DFT results

low-density amorphous InGaZnO4 (5.53 g/cm³), Ga atom (neighbours O at 1.81, 1.81 and 1.87 Å; H at 1.66 Å; nearest metal Zn at 3.03 Å; 1.66 Å from the defect) at an O vacancy holding one H (charge +1; as H on metal; the missing O was bonded to 2 In and 1 Ga; nearest metals Ga at 2.0 Å, In at 2.1 Å, In at 2.7 Å, Ga at 3.0 Å and Zn at 3.3 Å) by r2SCAN meta-GGA (remark: such values missed their lab check; a learned potential made the glass) -> ⁷¹Ga QCC (C_Q) 16.6 MHz, quadrupolar asymmetry parameter ηQ 0.63
amorphous SiO2 surface bearing 4.1 OH groups per nm², MoCl5 adsorbed on a full inhibitor layer of acetic acid (bound by AcOH + OH* → C2H3O2* + H2O; 3.4 per nm²), 1.45 nm² surface unit cell, gas-phase pressure of 10 Pa by transition-state theory on optB88-vdW//r2SCAN+rVV10 (remark: not checked against measurements; one patch of a glass that a learned potential made; the slab has a lower form; with estimated vibrations) -> log10 θ_mol,eq (fractional, non-reactive) at 400 °C -4.8
W(NtBu)2(NMe2)2 adsorbed on Ru(0001), with a full layer of H in fcc hollows, coverage 0.63 per nm², intact by r2SCAN+rVV10 -> net QTAIM charge of the adsorbate 0.08 e, ΔΦ_ads -0.58 eV
diamond cubic Si, carbon interstitial defect (C_i) by G0W0 from r2SCAN + r2SCAN relaxation energies (remark: a charge may not be stable; a lower state may be missing; not converged with the cell's size; not checked against measurements) -> (0/−) CTL above the VBM 1.13 eV [experimental value: Si (Fd-3m): defect level above the valence band = 1 eV (for C, acceptor (0/-), interstitial)]